Calculated properties

* SnPb3Se2Te2 (P1): PBEsol cell parameter a 4.404 Å, b lattice parameter 7.616 Å, c lattice constant 7.659 Å
* FeSr2O3 (Immm): r2SCAN cell parameter a 3.551 Å, b lattice parameter 3.919 Å, c lattice constant 12.90 Å
* Sn2AlNb5 (C2/c), Zr substituting for Nb (ZrNb) (15-fold site), 1 out of 20: r2SCAN (remark: doubtful: the cells may differ in a second way, such as a distortion that only some of them made, so their differences needn't come from the stated change) cell parameter a 11.93 Å, b lattice parameter 10.72 Å, c lattice constant 5.199 Å
* Bi2MnTe4 (P-1), Pb substituting for Bi (PbBi) (6-fold site), 1 out of 8: PBEsol (remark: not the ground state) cell parameter a 4.267 Å, b lattice parameter 7.300 Å, c lattice constant 14.48 Å, ⟨d⟩ from the doped site to its 6 NNs 3.172 Å, relative variation of the volume per atom -0.751 %